First-principles data

| compound | space group | case | method | remark | result |
|---|---|---|---|---|---|
| amorphous InGaO_x (In/Ga = 1/1) | - | O atom (bonded to 1 In and 2 Ga; 3.76 Å from the defect) at an O vacancy holding one H (charge +1; as H on metal; the missing O was bonded to 1 In and 3 Ga; nearest metals Ga at 1.8 Å, In at 2.0 Å, Ga at 2.5 Å, Ga at 2.7 Å and Ga at 3.0 Å) | LAK on r2SCAN geometries | such values missed their lab check; a learned potential made the glass | quadrupole coupling C_Q of ¹⁷O 4.87 MHz |
| amorphous HfO$_2$ surface bearing 6.7 OH groups per nm² | - | reaction benzaldehyde → benzaldehyde* (bound by its C and its O), surface cell area 1.19 nm², p = 10 Pa | transition-state theory on r2SCAN+rVV10 | this method missed its lab check on sticking probabilities; one patch of a glass that a learned potential made; the product can fall back, so it assumes a further step that takes 1 s | log10 of the net rate per site in s⁻¹, ignoring competing reactions (150 °C) -6.9; log10 of the net rate per site in s⁻¹, ignoring competing reactions (250 °C) -7.1; log10 of the net rate per site in s⁻¹, ignoring competing reactions (350 °C) -8.3; log10 of the net rate per site in s⁻¹, ignoring competing reactions (450 °C) -9.2 |
| gaseous Mo(CO)3(CNMe)⁺ | - | cation of: tricarbonyl(methyl isocyanide)molybdenum | ωB97M-V//ωB97X-D3(BJ) | - | ground-state spin multiplicity 2 |
| an O vacancy with 2 N in place of 2 O beside it near the interface of amorphous Al2O3 on amorphous InGaZnO4 | - | 1.5 Å into the amorphous InGaZnO4 from interface 1 | HISS | one site in one model; a metastable level in HSE06; the glass itself may hold the carrier; the same calculation in HSE06 missed its lab check | transition level above valence band of amorphous InGaZnO4 (+2/+1) 3.45 eV |
| transition state for the gas-phase ligand-exchange reaction TiI4 + SiCl4 → TiClI3 + SiCl3I | - | on the singlet potential energy surface | ωB97X-D3(BJ) | - | Si-I distance (forming bond) 2.66 Å; Si-I Mayer bond order (forming bond) 0.73 |
| AlI$_2$ adsorbed on the (100) facet of RuAl with Al as the terminating layer | - | - | rev-vdW-DF2 | this method missed its lab check | formation energy (against Al(s), HI(g) and H2(g)) -3.31 eV |
| acetylacetone (enol) adsorbed on fluorinated bixbyite Y2O3(111), with 3.1 bridging F per nm² | - | intact molecule, surface coverage 0.52 nm^-2 | HSE06-D3//r2SCAN+rVV10 | not checked against measurements; at best metastable, as a reacted form is lower in r2SCAN+rVV10 | adsorption energy (negative if bound) -1.71 eV |
| F_i in a-Ga-Zn-O (Ga:Zn = 1:1) | - | fluoride site at q = -1, F–Zn bond lengths 2.03 and 2.05 Å, Fermi level at the CBM, referenced to ½F$_2$ | HSE06 (relaxed in HSE06) | a learned potential made the glass; not checked against measurements; one site in one model | formation energy (charge -1) -3.60 eV |
| hexagonal tantalum disilicide | P6$_2$22, no. 180 | Ta vacancy hopping, matrix self-diffusion | PBEsol on r2SCAN geometries | not checked against measurements; activation energies built on it missed their lab check | migration barrier (in all three dimensions) 5.56 eV |
| Zr single atom + V_Se(top) in free-standing 1T-PtSe$_2$ monolayer | - | - | RPBE on r2SCAN+rVV10 geometries | the same calculation in r2SCAN+rVV10 missed its lab check; a lower state that displaces an atom of the sheet isn't counted | binding energy (at its deepest site, against the free atom, positive if bound) 6.51 eV; energy relative to an adatom on the pristine sheet (at its deepest site) -3.22 eV |
| breakdown of CHCHCC already adsorbed on Al/Ir-terminated IrAl(110) into C$_2$H$_2$* and C2* | - | - | harmonic transition-state theory on RPBE//rev-vdW-DF2 | - | log10 of the forward rate constant in s⁻¹ (200 °C) -1.8; log10 of the forward rate constant in s⁻¹ (300 °C) 0.8; log10 of the forward rate constant in s⁻¹ (400 °C) 2.6; log10 of the backward rate constant in s⁻¹ (300 °C, per site at unit coverages) 0.3 |
| adsorbate-free Cu(111) against model SiOCH (methylated a-SiO$_2$, 2.8 Si-bound CH$_3$ and 1.4 OH per square nanometre) | - | initial uptake of bis(ethylcyclopentadienyl)ruthenium after the inhibitor pivalic acid (100 Pa; a layer with a one-molecule gap in each cell wherever it stays), gas-phase precursor at a pressure of 10 Pa | transition-state theory on rev-vdW-DF2//r2SCAN+rVV10 (no better than guessing on published processes) | this method missed its lab check on sticking probabilities; first steps on ideal surfaces, not a film's selectivity; one patch of a glass that a learned potential made; the limits are for a further step that takes 1 s or no time; the slab may have a lower form; this approach missed its lab check on selectivity; uptake on Cu(111) is rough; uptake on SiOCH may be too high | lower limit of log10 of the uptake rate on Cu(111) over that on SiOCH (150 °C) 6.3; upper limit of log10 of the uptake rate on Cu(111) over that on SiOCH (150 °C) 9.2 |
| organosilicate glass (SiCOH) with CH3/Si = 2/3 (Si$_{27}$C$_{18}$O$_{45}$H$_{54}$ model) | - | reaction Si-O + H2 → Si-H + H-O of one molecule with one Si-O bond, one bond chosen for a low TS, 1.64 Å long, coordination 3 O + 1 C at the attacked Si and 2 Si at the leaving O, angle at that O 127° | PBE0-D3(BJ) on r2SCAN+rVV10 geometries | the glass is a bond-switching model | calculated gap of the cell at Γ (before the molecule comes) 7.88 eV; calculated gap of the cell at Γ (with the molecule beside it, before it reacts) 7.95 eV; calculated gap of the cell at Γ (at the transition state) 7.11 eV; calculated gap of the cell at Γ (in the product) 7.83 eV |
| β-Si$_3$N$_4$(0001) covered with NH$_2$ (6.0 nm⁻²) and NH (6.0 nm⁻²) | - | gain peak (mostly the antisymmetric deformation of CH3 bonded to N) in the infrared difference spectrum (after less before, reacting groups only, field normal to the surface, 20 cm-1 line width) of the step N-H* + SiMe2(NMe2)2 → N-SiMe(NMe2)2* + CH4, supercell cross-section 1.5 nm² | r2SCAN+rVV10 | not checked against measurements; the product may have lower forms | infrared intensity gained (per cell, as that of one line of the same height) 17 km/mol |
| bare Cu(100) | - | inhibitor layer of (dimethylamino)trimethylsilane (bound by SiMe3(NMe2) → SiC5H14N* + ½ H2), 1.01 nm² cell | RPBE//r2SCAN+rVV10 | r2SCAN+rVV10 missed its lab check on layers' densities and losses | reaction energy per added molecule (from 0 to 1 per nm²) 1.46 eV |
| perovskite superlattice with SrTiO$_3$ and CaHfO$_3$ layered parallel to the (111) plane | - | 1 and 1 cation planes in turn, stress-free, space group Pc, pseudocubic axes a ≤ b ≤ c | PBEsol on r2SCAN+rVV10 geometries | not checked against measurements | mean Born effective charge of Hf along a 6.27 e; mean Born effective charge of Hf along b 6.25 e; mean Born effective charge of Hf along c 6.25 e; mean Born effective charge of Ti along a 6.33 e; mean Born effective charge of Ti along b 6.30 e; mean Born effective charge of Ti along c 6.30 e |
| hexagonal La2O3 | P-3m1 | Sc on La's site | r2SCAN with HSE06 band edges | less sure for a partly filled d or f shell; r2SCAN misplaces the host's 4f levels; the host's gap may be too narrow | transition level above valence band (0/-1) 4.82 eV; transition level below conduction band (0/-1) 0.47 eV |
| polar orthorhombic (Pca21) HfO2 with In on 3.12% of the cation sites and Ta on 3.12% of the cation sites | - | stress-free, one quasi-random Hf30InTaO64 cell, uniform polarization reversal through the tetragonal structure | r2SCAN+rVV10 | not checked against measurements | switching barrier 83.6 meV per formula unit; energy of the reversed state relative to the start, with the dopants left in place -0.7 meV per formula unit; spontaneous polarization (half the charge switched along c) 53.9 μC/cm² |
| gaseous GeH3(SH) | - | name: (sulfanyl)germane | PBE0-D3(BJ)//ωB97X-D3(BJ) | not checked against measurements; the ion is at best metastable | adiabatic electron affinity -0.07 eV; anion vertical detachment energy 1.51 eV |
| reaction Si3H8* + I* → SiH3SiH2SiH2* + HI* on Si-terminated ZrSi2(021) (axes c < a < b) | - | - | RPBE//rev-vdW-DF2 | a pose with a barely broken bond is lower; the barrier may be too low, as DFT didn't follow the whole path | activation barrier from the separately adsorbed reactants 1.58 eV |
| polar orthorhombic (Pca21) ZrO2 with Ti on 6.25% of the cation sites | - | (111) film at -1% biaxial strain, one quasi-random Zr30Ti2O64 cell, lowest unconstrained path found for polarization reversal in 32 formula units | r2SCAN+rVV10 | - | volume per cation site (at the transition state) 33.67 Å³; calculated band gap (at the transition state) 3.70 eV |
| 4H-SiC (space group P6₃mc) in which P replaces 6.25% of the Si atoms (3.0×10²¹ cm⁻³) | - | neutral dopants periodically arranged on quasi-cubic sites (4 C neighbors, symmetry 3m), undoped lattice constants from r2SCAN, SOC omitted | TASK on r2SCAN geometries | not checked against measurements; another form is close in energy, and other methods may prefer it | Fermi level above the conduction band edge (undoped host with as many electrons in rigid bands) 0.608 eV; density of states at the Fermi level (undoped host with as many electrons in rigid bands) 1.1e+22 per eV per cm³ |
| isolated neutral Ni–Pd diatomic system | - | lowest-energy electronic solution found | scalar-relativistic r2SCAN | - | highest occupied orbital energy (0.7 Å apart) -4.71 eV; highest occupied orbital energy (0.8 Å apart) -4.78 eV; highest occupied orbital energy (0.9 Å apart) -4.70 eV; highest occupied orbital energy (1 Å apart) -4.46 eV; highest occupied orbital energy (1.1 Å apart) -4.26 eV; highest occupied orbital energy (1.2 Å apart) -3.94 eV |
| polar orthorhombic (Pca21) HfO2 with W on 12.5% of the cation sites and compensating vacancies on 6.25% of the cation sites | - | stress-free, one quasi-random Hf26W4O64 cell, single domain, axis 1 the long one and 3 along the polarization as counted from fluorite | DFT (PBEsol) | not checked against measurements | piezoelectric constant d33,f of a clamped film (along c) -5.39 pm/V |